DFT results

CuBr2, sheet by PBE → DOS within ~0.2 eV of E_F 1.761 states/eV per atom, maximum site-projected spin moment 0.000 μ_B
ZrPtSe4 (P-3m1), -3% uniaxial strain along [11-20], other dimensions held by GFN1-xTB (tight binding) (remark: doubtful: it relaxed to a cell whose proportions differ from the given one's by over 8%) → DOS within ~0.2 eV of E_F 0.383 states/eV per atom, elastic strain energy 6.473 meV atom⁻¹, σ (uniaxial, tension positive) -3.295 GPa
W2IrPt (Pmm2), -1.5% biaxial strain in the (100) plane by WC → DOS within ~0.2 eV of E_F 0.504 states/eV per atom, Fermi velocity averaged over the Fermi surface 5.031 10⁵ m/s
ZrMoCN (P3m1) by SCAN → DOS within ~0.2 eV of E_F 0.708 states/eV per atom, Fermi velocity averaged over the Fermi surface 3.182 10⁵ m/s